Calculated properties

r²SCAN ΔSCF run on amorphous InGaZnO4 (cooled at 3 K/ps), Ga atom (with a share of the trapped electrons; neighbours O at 1.86 and 1.87 Å; nearest metal Ga at 2.56 Å; 3.53 Å from the defect) at an O vacancy holding one H (charge -1; as H on metal; the missing O was bonded to 1 Ga and 2 Zn; nearest metals Ga at 1.8 Å, Zn at 2.0 Å, Zn at 2.7 Å, Ga at 3.0 Å and Ga at 3.3 Å) (remark: not checked against measurements; a learned potential made the glass; metals trap two of the electrons, and in HSE06 such forms are almost never as stable as charge +1; includes a lasting rearrangement of the glass; without the cell's charged background, about 0.2 eV higher per unit of positive charge) finished: Ga 2p core-level binding energy shift relative to the Ga average in the defect-free film = -0.36 eV